With r2SCAN, we obtain for K$_2$BaNb$_2$O$_7$ [I4/mmm, tetragonal] an E$_f$ of -2.88 eV/atom.
With r2SCAN+rVV10, we obtain for the (100) surface of RbSeS4 [P-1] a surface energy per unit area of 0.20 J/m².
With r2SCAN+U, we obtain for Y$_2$Mo$_3$O$_{12}$ [Pba2, orthorhombic] an O vacancy formation energy E$_{vac}$ at the surface of 3.62 eV.
With r2SCAN+rVV10, we obtain for YIn$_2$S$_4$ [R$\bar{3}$m, rhombohedral] a shear modulus μ of 9 GPa and a Young's modulus of 25 GPa.
Calculations on the (10-10) surface of LaPt5 [P6/mmm] with r2SCAN yield a surface energy per unit area of 1.71 J/m².
Calculations on La$_4$BiTe$_3$ [I4/mmm, tetragonal] with r2SCAN yield a compression modulus of 56 GPa.
Calculations on a (21$\bar{3}$0)-oriented surface of Nd$_5$GaBi$_3$ [P6$_3$/mcm, hexagonal] with r2SCAN+rVV10 yield a surface energy per unit area of 1.01 J/m².
Calculations on geikielite (MgTiO3) [R-3] with PBEsol yield a net magnetization of 0.00 μB per atom.